Calculated properties

bare (110)-oriented molybdenum surface, surface Mo atom (bonded to 10 Mo, and to Cl and W of the adsorbate; level with the adsorbate-free surface's top heavy atom; one of 2 alike) beside intact adsorbed WCl5, surface concentration Γ = 0.89 nm⁻²; r2SCAN ΔSCF on r2SCAN+rVV10 geometries (remark: its lab check passed, but had no case like this; at best metastable, as a reacted form is lower); binding energy of the Mo 3d5/2 photoemission line (zero at the Fermi level, calibrated using one measured line): 227.60 eV; Mo 3d5/2 BE shift from the substrate signal: -0.30 eV; ΔBE_initial(Mo 3d5/2) vs. substrate peak: -0.28 eV; Mo 3d5/2 core-level shift from the substrate line (final-state part only): -0.02 eV